Simulation summary

DFT (r2SCAN) gives the (11-22) surface of Sc2Ti4O9 (space group P-3c1) a vacuum work function of 3.01 eV.

DFT (r2SCAN) gives a tetragonal Ta5Mo4Fe(110) slab (space group P4/mmm) a vacuum work function of 4.67 eV.

DFT (r2SCAN) gives a L12 La3In(111) slab (space group Pm-3m) a vacuum work function of 3.13 eV.

DFT (PBEsol) predicts that a hexagonal InZr3N2(10-10) slab (space group P6_3/mmc) has a vacuum work function of 3.47 eV.

DFT (r2SCAN) predicts that the (001) surface of MoGeAs (space group C2/m) has a vacuum work function of 4.99 eV.

DFT (r2SCAN) gives a tetragonal LiAl12(001) slab (space group I4/mmm) a vacuum work function of 4.14 eV.

DFT (r2SCAN) predicts that a trigonal Ta4W2Mo3(11-20) slab (space group P-3m1) has a vacuum work function of 4.71 eV.

DFT (r2SCAN) predicts that the (101) surface of HfCo2Al5 (space group I4/mmm) has a vacuum work function of 4.55 eV.

r2SCAN+rVV10 gives a tetragonal Pd5PbSe2(001) slab (space group I4/mmm) a vacuum work function of 4.97 eV.

DFT (r2SCAN) gives a tetragonal pentavanadium trisilicide(111) slab (space group I4/mcm) a vacuum work function of 4.26 eV.

DFT (r2SCAN) gives a tetragonal UMgPd6(112) slab (space group P4/mmm) a vacuum work function of 4.17 eV.

DFT (r2SCAN) gives a D022 tantalum trialuminide(112) slab a vacuum work function of 4.37 eV. Experimentally, TaAl3 (phase not stated) has a work function of 3 eV (1500 K, approximate).

r2SCAN+rVV10 gives the (100) surface of V5Ge3 (space group I4/mcm) a vacuum work function of 3.60 eV.

DFT (r2SCAN) gives a tetragonal CeAg2Si2(110) slab (space group I4/mmm) a vacuum work function of 3.87 eV.

DFT (r2SCAN) gives an orthorhombic Zr3ZnGa3(001) slab (space group Cmcm) a vacuum work function of 4.23 eV.

r2SCAN+rVV10 gives a cubic barium(110) slab (space group Im-3m) a vacuum work function of 2.46 eV. Measurements on Ba (bcc, Im-3m) find a work function of 2.52 eV.

DFT (PBEsol) predicts that an orthorhombic Nb4AlC2(023) slab (space group Cmcm) has a vacuum work function of 3.81 eV.

r2SCAN+rVV10 predicts that a Hf2CSe MAX phase(0001) slab has a vacuum work function of 5.16 eV.

r2SCAN+rVV10 predicts that a rhombohedral Y3Pd2(10-11) slab (space group R-3) has a vacuum work function of 3.30 eV.

DFT (r2SCAN) gives an orthorhombic HfVP(112) slab (space group Pnma) a vacuum work function of 3.94 eV.

r2SCAN+rVV10 gives a rhombohedral As3Se2(01-12) slab (space group R-3m) a vacuum work function of 4.85 eV.

DFT (r2SCAN) predicts that a hexagonal Sc2AlB6(0001) slab (space group P6/mmm) has a vacuum work function of 4.56 eV.

DFT (r2SCAN) predicts that the (112) surface of Sc5Co2Ir (space group I4/mcm) has a vacuum work function of 3.12 eV.

DFT (PBEsol) predicts that a hexagonal titanium diboride(10-11) slab has a vacuum work function of 4.58 eV. As measured, TiB2 (P6/mmm) has a work function of 3.95 eV (Richardson constant 35 A/cm2/K2, thermionic emission).

DFT (r2SCAN) predicts that a tetragonal CaNi2SiP(101) slab (space group P4/nmm) (non-spin-polarized) has a vacuum work function of 2.95 eV.

DFT (r2SCAN) gives a tetragonal Sc2CoIr5B2(101) slab (space group P4/mbm) (non-spin-polarized) a vacuum work function of 3.92 eV.

DFT (r2SCAN) gives the (010) surface of Ni3B (space group Pnma) (no spin) a vacuum work function of 4.29 eV.

r2SCAN+rVV10 gives a hcp osmium(0001) slab a vacuum work function of 5.44 eV. When the (0001) surface of Os (P63/mmc) is measured, the work function is 5.6 eV (single crystal, (0001) face, clean surface, photoemission).

DFT (r2SCAN) gives the (101) surface of LaNi2P2 (space group I4/mmm) (no spin) a vacuum work function of 4.52 eV.

DFT (r2SCAN) predicts that a hexagonal Fe3GaAl2(10-11) slab (space group P6_3/mmc) has a vacuum work function of 4.21 eV.

DFT (r2SCAN) gives an A15 Ta3Sn(211) slab a vacuum work function of 4.01 eV.

DFT (r2SCAN) gives the (101) surface of Ti2Si3 (space group Fmmm) a vacuum work function of 4.60 eV.